InB₆N₄As₃ in Imm2, orthorhombic
functional: PET-OMat-S (machine-learned potential)
lowest ω_opt(Γ) (< 0 if imaginary): 76.92 1/cm

ScCuTe₂ in R3̄m, rhombohedral
functional: MACE-MPA-0 (machine-learned potential)
lowest ω_opt(Γ) (< 0 if imaginary): -49.54 1/cm

PdCu₆Al₇ in P2/m, monoclinic
functional: DFT (PBEsol)
lowest ω_opt(Γ) (< 0 if imaginary): 55.64 1/cm

Sr2CuPBi in P21/m
functional: MACE-MPA-0 (machine-learned potential)
lowest ω_opt(Γ) (< 0 if imaginary): 35.00 1/cm

Cu₂AgIn₄ in R3̄m, rhombohedral
functional: hybrid DFT (HSE06)
lowest ω_opt(Γ) (< 0 if imaginary): 57.90 1/cm

Sb₂GaPAs₂ in Imm2, orthorhombic
functional: MACE-MPA-0 (machine-learned potential)
remark: doubtful: it relaxed to a cell whose proportions differ from the given one's by over 8%
lowest ω_opt(Γ) (< 0 if imaginary): 41.94 1/cm

Ni7Cu2 in C2/m
functional: EAM (force field)
lowest ω_opt(Γ) (< 0 if imaginary): 160.7 1/cm

Ti₄CoCu₃ in Pmm2, orthorhombic
functional: PET-OMat-S (machine-learned potential)
lowest ω_opt(Γ) (< 0 if imaginary): -31.16 1/cm